Computed values

We ran PBEsol ΔSCF on r2SCAN+rVV10 geometries on a Cl atom (bonded to Si, and to Hf of the surface; Cl-Si 2.15 Å, Cl-surface Hf 2.83 Å) of intact adsorbed Si2Cl6 on bare monoclinic HfO2(-111) (coverage 0.76 per nm²) (remark: not checked against measurements; at best metastable, as a reacted form is lower) and found that its Cl 2p3/2 core-level shift (CLS) from the line of Cl bound to Si in gas-phase Si$_{2}$Cl$_{6}$ is -1.38 eV.